Computed values

## NaP (P212121), (001) surface, 5.0 Å film
r2SCAN+rVV10 results
calculated minimum direct energy gap: 1.570 eV

## orthorhombic Bi2Ti (010) surface (Fddd), film 10.1 angstroms in thickness
HISS results
calculated energy band gap: 0.0 eV

## trigonal Pt2TaSSe5 (P3m1), As_S center, site fraction 1/4
HSE06+D3(BJ) results
average DOS within approximately ±0.4 eV of the Fermi level: 0.207 states/eV per atom

## Ta4BiS7 (R-3m), far pair
HSE06+D3(BJ) results
remark: doubtful: it includes the strain energy of another functional's geometry
pairwise interaction energy ΔE_int (positive = repulsive): -0.133 eV

## monoclinic Sn2In2Ag3 (110) surface (C2/m), film 9.0 angstroms in thickness
r2SCAN results
E_surf: 0.4 J/m²

## monoclinic InSn2AgTe4 (P2/m), neutral Va_Ag center, 32-site supercell
HISS results
average DOS within approximately ±0.4 eV of the Fermi level: 0.309 states/eV per atom

## tetragonal ZnSr4 (001) surface (I4/m), film 8.0 angstroms in thickness
PBEsol results
electron work function: 2.6 eV

## dimolybdenum carbide, (11-20) film, thickness ≈ 10 Å, Cr substituted for the outermost Mo
PBEsol results
electron work function: 4.3 eV

## CsZnBr3 (C2/m), (001) surface, 11.6 Å film
HSE12s results
calculated energy band gap: 5.4 eV

## In2AlGaP2As2 (P2)
r2SCAN0 results
calculated energy band gap: 2.5 eV

## hexagonal cadmium oxide (0001) surface (P63/mmc), film 4.7 angstroms in thickness
WC results
calculated minimum direct energy gap: 0.617 eV
lab value: CdO (Fm-3m): smallest direct gap 2.26 eV (polycrystal, optical, degenerate n-type, annealed at 900 C, Burstein shifted, photocurrent spectroscopy)

## Co2Cu5Al (Pmm2)
BEEF-vdW results
magnetic moment: 0.3 μ_B/atom

## Sn5Ge8Si (Cm), neutral Ge vacancy (site 1 of 8), 42-atom cell
BEEF-vdW results
average DOS within approximately ±0.4 eV of the Fermi level: 0.184 states/eV per atom

## orthorhombic VCsSe3 (C2221), neutral Va_Cs center, 40-atom simulation cell, with respect to the elemental phases
r2SCAN results
E_f: 3.6 eV

## La3Pt2Ge4 (C2/m)
MS2 results
average DOS within approximately ±0.4 eV of the Fermi level: 0.523 states/eV per atom

## Ba3In2As4 (C2/m), (110) surface, 12.5 Å film
HSE06 results
EA: 2.7 eV

## Rb2AuCuTe2 (C2/m)
PET-OMAD-S (machine-learned potential) results
G_VRH: 5.88 GPa
Hill Young's modulus EH: 15.46 GPa
Voigt-Reuss-Hill Poisson ratio ν_VRH: 0.315
longitudinal sound velocity vl (polycrystalline): 2.085 km/s
isotropic aggregate VS: 1.084 km/s
θD from the mean sound velocity: 107.5 K

## HfTiNi2Si2 (R3m), neutral Si vacancy (4-fold site), 24-atom cell
HISS results
calculated E_LUMO − E_HOMO: 0.090 eV

## monoclinic strontium tungstate (C2/c), Ni_W center, site fraction 1/4
HSE06 results
calculated largest energy gap near the Fermi level: 2.061 eV
calculated E_LUMO − E_HOMO: 1.607 eV
net magnetic moment of the simulation cell (spin only): 4 μ_B
maximum site-projected spin moment: 1.186 μ_B

## trigonal ordered Hf1.5Ti1.5CN2 (P3m1), Nb_Hf center (site 2 of 3), site fraction 1/12
r2SCAN results
energy of substitution: 1.3 eV

## cubic Fe4VSc (F-43m), neutral Va_Fe center, 24-site supercell
r2SCAN results
remark: doubtful
mean radial shift ⟨Δr⟩ of the defect's first neighbours (negative if inward): -0.042 Å
largest host-atom relaxation distance: 0.046 Å

## B19 PtTi (110) surface (Pmma), film 7.1 angstroms in thickness
r2SCAN results
mean NN distance: 2.518 Å
vertical distance between the film's topmost and bottommost nuclei: 5.713 Å
shortest interatomic distance d_min: 2.440 Å

## monoclinic VAgBaTe3 (100) surface (P21/m), film 7.8 angstroms in thickness
WC results
remark: doubtful: it includes the strain energy of another functional's geometry
E_surf: 0.5 J/m²

## monoclinic BiTi8Hf4Sb3 (Cm)
PET-MAD-S 1.6 (machine-learned potential) results
formation energy from the elements: -0.4 eV/atom

## monoclinic BiTeS (001) surface (C2/m), film 5.6 angstroms in thickness
PBEsol results
remark: doubtful: the k-mesh, or the interpolation on it, may be too coarse
E_surf: 0.2 J/m²

## tetragonal CuNb4Si (P4/mcc), Pd_Cu center, site fraction 1/8
PBEsol results
energy of substitution: -0.3 eV

## tetragonal RuTi3 (P4/mmm), Hf_Ti center (14-fold site), site fraction 1/24
PBEsol results
average DOS within approximately ±0.4 eV of the Fermi level: 1.148 states/eV per atom

## Ca2Fe2Ge2N (C2/m), (010) surface, 9.8 Å film
PBEsol results
E_surf: 1.7 J/m²

## rhombohedral ordered BaMg1.5Zn0.5 (R-3m)
r2SCAN+SOC results
average DOS within approximately ±0.4 eV of the Fermi level: 0.883 states/eV per atom

## Sn5Ge7 (P3)
HSE06 results
average DOS within approximately ±0.4 eV of the Fermi level: 0.043 states/eV per atom

## monoclinic Al3GaW3Ge2 (C2), neutral C_i center, 27-site supercell
HSE06 results
average DOS within approximately ±0.4 eV of the Fermi level: 0.298 states/eV per atom

## rhombohedral AgPtF6 (R-3), O_F center, site fraction 1/24
r2SCAN results
unit-cell parameter a: 5.081 Å
cell parameter along the c axis: 14.71 Å
⟨dNN⟩ at the dopant site: 1.837 Å
relative change in volume per atom: -1.184 %